DFT results

PBEsol run on single Co adatom on Al(111) with 0.25 ML Ru substituted into the top layer (remark: the same calculation in r2SCAN+rVV10 missed its lab check on metal adatoms; a lower site may have been missed; the adatom is metastable, as it's lower once it enters or rearranges the surface; functionals disagree on its spin; the added element's arrangement is assumed) finished: Eb of the adatom relative to the free atom (negative = bound) = -3.909 eV